First-principles data

## substrate-free ZrO2 film with a thickness of 6 cation layers, cut parallel to the (001) plane of the polar Pca21 crystal, c-axis polarization, (1×2) surface cell, passivated with 2 OH⁻ at the positive polar face and 2 H⁺ at the negative polar face, 1 Y on Zr sites plus 1 H interstitials in a 53 Å² cell, dopants in the top cation layer at the negative polar face
r2SCAN+rVV10 results
remark: not checked against measurements
mean effective coordination number of Y: 5.3
mean bond length of Y: 2.256 Å
mean Bader charge of Y: 2.25 e
shortest distance from Y to H: 3.02 Å
mean change in the bond vectors far from the dopants: 0.01 Å